Simulation summary

crystal	space group	system	functional	remark	low-frequency dielectric constant	experiment
H₆InLiRu	P312	-	PBEsol	-	24.0	-
Ba2AuP	Fm-3m	-	SOGGA11	doubtful	46.8	-
HgKLiTe	F4̄3m	-	PBEsol	doubtful	33.4	-
SnGeS4	I-4	-	PBEsol	-	9.6	-
LuNbO4	P4/nbm	-	r²SCAN+D3(BJ)-ATM	-	22.0	LuNbO4 (C2/c): static permittivity = 17.4 (ceramic, microwave frequency (GHz))
Mg2GaPN4	Pmn21	+1.6% biaxial strain in the (001) plane, other dimensions held	r²SCAN+D3(BJ)	-	9.1	-
BeSSe₅Zn₅	Pm	at 0.5 GPa	r2SCAN	-	9.1	-
Na2HgSiS3Se	Cm	-	PBEsol	-	11.2	-
AlCa₂O₆Ta	Fm3̄m	-	r2SCAN	-	111.5	Ca(Al0.5Ta0.5)O3 (alloy, perovskite, P21/c): static permittivity = 20 (ceramic, microwave frequency)
Br₂ClSrTl	P2₁/m	-	r2SCAN	-	8.9	-
lithium scandate	I4̄2d	-	r²SCAN+D3(BJ)	-	7.6	-
AsIn₃O₄	P6₃	-	PBEsol	doubtful	18.9	-